{"formula": "Mn-Co-Al compound MnCoAl12", "sg": "No. 38", "xc": "r²SCAN-L", "density of states within about 0.4 eV of the Fermi level [states/eV per atom]": 0.343}
{"formula": "Pt-Cu compound Pt5Cu3", "sg": "No. 166", "case": "Pd dopant on a Pt site (site 2 of 3), 20% Pd-doped", "xc": "optB88-vdW", "density of states within about 0.4 eV of the Fermi level [states/eV per atom]": 0.755}
{"formula": "YSc5S6", "sg": "C2/m", "case": "neutral Sc vacancy (site 1 of 3), 36-atom cell", "xc": "r²SCAN+rVV10", "density of states within about 0.4 eV of the Fermi level [states/eV per atom]": 0.474}
{"formula": "Rh-Zn-Pd-Bi compound Rh2ZnPdBi8", "sg": "No. 139", "xc": "optB88-vdW", "remark": "doubtful", "density of states within about 0.4 eV of the Fermi level [states/eV per atom]": 0.425, "energy of mixing from RhPdBi4 and RhZnBi4 in the P4/mmm structure [meV/atom]": -12.65}
{"formula": "As3SiTi2", "sg": "No. 115", "xc": "r²SCAN-L", "density of states within about 0.4 eV of the Fermi level [states/eV per atom]": 0.337}
{"formula": "Sc-Ag compound Sc2Ag3", "sg": "No. 139", "case": "Cd dopant on an Ag site (next to 9 Ag and 5 Sc), substitution level 1/15", "xc": "r2SCAN", "density of states within about 0.4 eV of the Fermi level [states/eV per atom]": 0.636}
{"formula": "MnFe6Ga", "sg": "P-6m2", "xc": "r2SCAN", "density of states within about 0.4 eV of the Fermi level [states/eV per atom]": 0.670, "spin polarisation near the Fermi level [%]": -50.58, "largest spin moment on one atom [μB]": 3.836}
{"formula": "Ca-Al-Sn compound Ca3Al4Sn2", "sg": "No. 157", "case": "Mg dopant on a Sn site, substitution level 1/6", "xc": "HSE06", "density of states within about 0.4 eV of the Fermi level [states/eV per atom]": 0.310}
{"formula": "lanthanum tin oxide (La10Sn4O3)", "sg": "No. 139", "case": "Bi dopant on a Sn site (9-fold site), substitution level 1/8", "xc": "LDA", "density of states within about 0.4 eV of the Fermi level [states/eV per atom]": 0.818}
{"formula": "Sr-Mg-Au-Al compound Sr2MgAu3Al4", "sg": "No. 115", "case": "neutral Mg-on-Au antisite (4-fold site), 30-atom simulation cell", "xc": "r2SCAN", "density of states within about 0.4 eV of the Fermi level [states/eV per atom]": 0.459}
{"formula": "calcium lanthanum palladium phosphide (CaLaPd5P2)", "sg": "No. 123", "case": "Ba dopant on a Ca site, substitution level 1/4", "xc": "r2SCAN", "density of states within about 0.4 eV of the Fermi level [states/eV per atom]": 0.256}
{"formula": "Hf4N2Si", "sg": "No. 63", "case": "In dopant on a Si site, substitution level 1/4", "xc": "HSE06", "density of states within about 0.4 eV of the Fermi level [states/eV per atom]": 0.313}
{"formula": "Ti-W-Al compound Ti2WAl", "sg": "No. 123", "case": "neutral W-on-Ti antisite, 32-atom simulation cell", "xc": "r²SCAN+SOC", "density of states within about 0.4 eV of the Fermi level [states/eV per atom]": 0.599}
{"formula": "AsBa4Se2", "sg": "No. 11", "case": "neutral Se-on-As antisite, 28-atom simulation cell", "xc": "PBEsol", "density of states within about 0.4 eV of the Fermi level [states/eV per atom]": 0.592}
{"formula": "Hf6CN5", "sg": "R-3", "case": "neutral C-on-N antisite (site 2 of 3), 48-atom cell", "xc": "HSE06", "density of states within about 0.4 eV of the Fermi level [states/eV per atom]": 0.177}
{"formula": "Sr-Mg compound Sr4Mg3", "sg": "No. 191", "xc": "HSEsol", "density of states within about 0.4 eV of the Fermi level [states/eV per atom]": 0.897}